DFT results

zinc-blende AlAs (F-43m), interstitial Mo, with the pure elements as reservoirs by r²SCAN with HSE06 band edges (remark: a lower state may be missing; not checked against measurements) => defect formation energy at mid-gap 3.00 eV, thermodynamically stable charge state at E_F = E_VBM + E_g/2 0.00 e
2H-WSe2 (P63/mmc), Mn in an interstitial position, μ_i = μ_i(pure element) for every species by DFT-HSE06 (remark: a lower state may be missing; a hybrid suits this metal reservoir poorly; not checked against measurements) => defect formation energy at mid-gap 1.30 eV, thermodynamically stable charge state at E_F = E_VBM + E_g/2 2 e, ΔE_f(q = +2) with the Fermi energy at the VBM -0.21 eV, ΔE_f(q = +1) with the Fermi energy at the VBM 0.81 eV
anatase TiO2 (I41/amd), Cu on Ti's site, with the pure elements as reservoirs by rev-vdW-DF2 with HSE06 band edges (remark: not checked against measurements) => defect formation energy at mid-gap 9.37 eV, thermodynamically stable charge state at E_F = E_VBM + E_g/2 -1 e
ZB InP, Zr dopant on an In site, μ_i = μ_i(pure element) for every species by r²SCAN+rVV10 with HSE06 band edges (remark: not checked against measurements) => defect formation energy at mid-gap -0.67 eV, thermodynamically stable charge state at E_F = E_VBM + E_g/2 1 e
C40 MoSi2, Bi dopant on a Si site, μ_i = μ_i(pure element) for every species by DFT-HSE06 (remark: an unsure finite-size correction; not checked against measurements) => defect formation energy at mid-gap 4.70 eV, thermodynamically stable charge state at E_F = E_VBM + E_g/2 1 e, ΔE_f(q = +1) with the Fermi energy at the VBM 4.43 eV, ΔE_f(q = 0) with the Fermi energy at the VBM 4.93 eV
bixbyite Y2O3, Zr dopant on an Y site, 8a site, 6-fold coordinated by O, average neighbour distance 2.28 Å, with elemental reservoirs by DFT-HSE06 (remark: a lower state may be missing; a hybrid suits this metal reservoir poorly; not checked against measurements) => defect formation energy at mid-gap -0.36 eV, thermodynamically stable charge state at E_F = E_VBM + E_g/2 1 e, ΔE_f(q = +1) with the Fermi energy at the VBM -3.18 eV, ΔE_f(q = 0) with the Fermi energy at the VBM 1.86 eV, ΔE_f(q = -1) with the Fermi energy at the VBM 7.29 eV
As2Se3 (C2/m), P dopant on an As site, 4i Wyckoff site, 3 Se neighbours, mean distance 2.47 Å, chemical potentials set to the elemental phases by r²SCAN+rVV10 with HSE06 band edges (remark: not checked against measurements) => defect formation energy at mid-gap 0.33 eV, thermodynamically stable charge state at E_F = E_VBM + E_g/2 0.00 e
alpha-GeTe (R3m), Mg dopant on a Ge site, μ_i = μ_i(pure element) for every species by DFT-HSE06 (remark: not checked against measurements) => defect formation energy at mid-gap -1.58 eV, thermodynamically stable charge state at E_F = E_VBM + E_g/2 0.00 e, ΔE_f(q = 0) with the Fermi energy at the VBM -1.58 eV
tetragonal HfO2, Ca dopant on a Hf site, μ_i = μ_i(pure element) for every species by r²SCAN with HSE06 band edges (remark: not checked against measurements) => defect formation energy at mid-gap 2.43 eV, thermodynamically stable charge state at E_F = E_VBM + E_g/2 -2 e
zinc-blende BP, Cl in an interstitial position, μ_i = μ_i(pure element) for every species by r²SCAN with HSE06 band edges (remark: a lower state may be missing; not checked against measurements) => defect formation energy at mid-gap 7.61 eV, thermodynamically stable charge state at E_F = E_VBM + E_g/2 1 e
Al7BN8 (Cm), Mo dopant on a B site, ordered structure, atoms exchanged with the bulk elements by DFT-HSE06 (remark: a hybrid suits this metal reservoir poorly; not checked against measurements) => defect formation energy at mid-gap 1.45 eV, thermodynamically stable charge state at E_F = E_VBM + E_g/2 1 e, ΔE_f(q = +3) with the Fermi energy at the VBM -3.22 eV, ΔE_f(q = +2) with the Fermi energy at the VBM -2.43 eV, ΔE_f(q = +1) with the Fermi energy at the VBM -1.08 eV, ΔE_f(q = 0) with the Fermi energy at the VBM 2.17 eV
2H-MoS2 (P63/mmc), Sc on Mo's site, with the pure elements as reservoirs by r²SCAN+rVV10 with HSE06 band edges (remark: not checked against measurements) => defect formation energy at mid-gap -0.37 eV, thermodynamically stable charge state at E_F = E_VBM + E_g/2 -1 e
C-type Dy2O3, Ta dopant on a Dy site, 24d site, coordinated by 6 O at 2.28 Å on average, elemental reservoirs by r²SCAN with HSE06 band edges (remark: the guest's 4f shell is frozen; not checked against measurements) => defect formation energy at mid-gap 0.54 eV, thermodynamically stable charge state at E_F = E_VBM + E_g/2 2 e
C-type Sc2O3, B dopant on a Sc site, 24d site, coordinated by 6 O at 2.12 Å on average, elemental reservoirs by rev-vdW-DF2 with HSE06 band edges (remark: not checked against measurements) => defect formation energy at mid-gap 4.96 eV, thermodynamically stable charge state at E_F = E_VBM + E_g/2 0.00 e
rhombohedral BaTiO3 (R3m), La on Ti's site, with the pure elements as reservoirs by r²SCAN with HSE06 band edges (remark: not checked against measurements) => defect formation energy at mid-gap 2.65 eV, thermodynamically stable charge state at E_F = E_VBM + E_g/2 -1 e
monoclinic ZrO2 (P21/c), interstitial F, with the pure elements as reservoirs by DFT-HSE06 (remark: a lower state may be missing; not checked against measurements) => defect formation energy at mid-gap -1.16 eV, thermodynamically stable charge state at E_F = E_VBM + E_g/2 -1 e, ΔE_f(q = -1) with the Fermi energy at the VBM 1.48 eV
cuprite Cu2O, Gd dopant on a Cu site, μ_i = μ_i(pure element) for every species by DFT-HSE06 (remark: the guest's 4f shell is frozen; not checked against measurements) => defect formation energy at mid-gap -2.30 eV, thermodynamically stable charge state at E_F = E_VBM + E_g/2 2 e, ΔE_f(q = +2) with the Fermi energy at the VBM -4.33 eV, ΔE_f(q = +1) with the Fermi energy at the VBM -2.99 eV
rhombohedral Bi2Te3 (R-3m), C on Te's site, on the 6c site with 3 Bi + 2 Te neighbours at a mean 3.36 Å, with the pure elements as reservoirs by rev-vdW-DF2 with HSE06 band edges (remark: not checked against measurements) => defect formation energy at mid-gap 4.91 eV, thermodynamically stable charge state at E_F = E_VBM + E_g/2 -2 e
MgO (Fm-3m), interstitial Cu, with the pure elements as reservoirs by r²SCAN with HSE06 band edges (remark: a lower state may be missing; not checked against measurements) => defect formation energy at mid-gap 6.90 eV, thermodynamically stable charge state at E_F = E_VBM + E_g/2 1 e
CuAu-ordered GaAlAs2 (P-4m2), O dopant on an As site, ordered structure, atoms exchanged with the bulk elements by DFT-HSE06 (remark: not checked against measurements) => defect formation energy at mid-gap -1.33 eV, thermodynamically stable charge state at E_F = E_VBM + E_g/2 1 e, ΔE_f(q = +1) with the Fermi energy at the VBM -2.25 eV, ΔE_f(q = -1) with the Fermi energy at the VBM -0.01 eV
Pb2ZrTiO6 (R3m), Sn dopant on a Ti site, μ_i = μ_i(pure element) for every species by r²SCAN with HSE06 band edges (remark: not checked against measurements) => defect formation energy at mid-gap 4.59 eV, thermodynamically stable charge state at E_F = E_VBM + E_g/2 0.00 e
B-Ta2O5, Mg in an interstitial position, μ_i = μ_i(pure element) for every species by r²SCAN with HSE06 band edges (remark: a lower state may be missing; not checked against measurements) => defect formation energy at mid-gap -4.54 eV, thermodynamically stable charge state at E_F = E_VBM + E_g/2 2 e
ZnInGaO4 (R3m), Pt dopant on an In site, μ_i = μ_i(pure element) for every species by rev-vdW-DF2 with HSE06 band edges (remark: not checked against measurements) => defect formation energy at mid-gap 2.13 eV, thermodynamically stable charge state at E_F = E_VBM + E_g/2 1 e
beta-Si3N4, P in an interstitial position, μ_i = μ_i(pure element) for every species by rev-vdW-DF2 with HSE06 band edges (remark: a lower state may be missing; not checked against measurements) => defect formation energy at mid-gap 5.45 eV, thermodynamically stable charge state at E_F = E_VBM + E_g/2 0.00 e
h-BN, O in an interstitial position, μ_i = μ_i(pure element) for every species by DFT-HSE06 (remark: a lower state may be missing; not checked against measurements) => defect formation energy at mid-gap 1.63 eV, thermodynamically stable charge state at E_F = E_VBM + E_g/2 -2 e, ΔE_f(q = 0) with the Fermi energy at the VBM 1.87 eV, ΔE_f(q = -1) with the Fermi energy at the VBM 4.46 eV, ΔE_f(q = -2) with the Fermi energy at the VBM 7.14 eV
α-AlF3 (R-3c), Ru in an interstitial position, μ_i = μ_i(pure element) for every species by DFT-HSE06 (remark: a lower state may be missing; a hybrid suits this metal reservoir poorly; not checked against measurements) => defect formation energy at mid-gap 5.86 eV, thermodynamically stable charge state at E_F = E_VBM + E_g/2 1 e, ΔE_f(q = +2) with the Fermi energy at the VBM -4.08 eV, ΔE_f(q = +1) with the Fermi energy at the VBM 0.59 eV, ΔE_f(q = 0) with the Fermi energy at the VBM 8.63 eV, ΔE_f(q = -1) with the Fermi energy at the VBM 17.11 eV
wurtzite GaN (P63mc), As on Ga's site, with the pure elements as reservoirs by DFT-HSE06 (remark: not checked against measurements) => defect formation energy at mid-gap 2.25 eV, thermodynamically stable charge state at E_F = E_VBM + E_g/2 2 e, ΔE_f(q = +2) with the Fermi energy at the VBM -0.96 eV
GeSi3 (P-4m2), Ru dopant on a Ge site, ordered structure, atoms exchanged with the bulk elements by DFT-HSE06 (remark: a hybrid suits this metal reservoir poorly; not checked against measurements) => defect formation energy at mid-gap 0.80 eV, thermodynamically stable charge state at E_F = E_VBM + E_g/2 0.00 e, ΔE_f(q = 0) with the Fermi energy at the VBM 0.80 eV
rhombohedral Sb2Te3 (R-3m), Al dopant on a Sb site, μ_i = μ_i(pure element) for every species by DFT-HSE06 (remark: an unsure finite-size correction; not checked against measurements) => defect formation energy at mid-gap -0.78 eV, thermodynamically stable charge state at E_F = E_VBM + E_g/2 0.00 e, ΔE_f(q = 0) with the Fermi energy at the VBM -0.78 eV
HfZrO4 (P21), Y dopant on a Zr site, ordered structure, atoms exchanged with the bulk elements by r²SCAN with HSE06 band edges (remark: not checked against measurements) => defect formation energy at mid-gap 0.49 eV, thermodynamically stable charge state at E_F = E_VBM + E_g/2 -1 e
wurtzite ZnO, vanadium dopant on a Zn site, μ_i = μ_i(pure element) for every species by rev-vdW-DF2 with HSE06 band edges (remark: an unsure finite-size correction; not checked against measurements) => defect formation energy at mid-gap -2.69 eV, thermodynamically stable charge state at E_F = E_VBM + E_g/2 3 e
cubic ZnTe, Ta dopant on a Zn site, μ_i = μ_i(pure element) for every species by DFT-HSE06 (remark: a hybrid suits this metal reservoir poorly; not checked against measurements) => defect formation energy at mid-gap 3.06 eV, thermodynamically stable charge state at E_F = E_VBM + E_g/2 1 e, ΔE_f(q = +2) with the Fermi energy at the VBM 1.71 eV, ΔE_f(q = +1) with the Fermi energy at the VBM 1.90 eV, ΔE_f(q = 0) with the Fermi energy at the VBM 3.54 eV, ΔE_f(q = -1) with the Fermi energy at the VBM 5.56 eV